Calculated properties

Au in Fm-3m was studied in r2SCAN+rVV10, where its E_coh per atom equals 3.82 eV atom⁻¹. Experimentally, Au (Fm-3m) has a cohesive energy of 3.81 eV per atom (fcc).
Within RPBE, Fe in Im-3m is found to have an E_coh per atom of 4.27 eV atom⁻¹. As measured, Fe (Im-3m) has a cohesive energy of 99.5 kcal/mol, or 4.31 eV per atom (bcc, heat of sublimation).